Computed values

formula	symmetry	functional	E_f [eV atom⁻¹]
AgGa2ZrO6	P21/c	DFT-r2SCAN	-2.0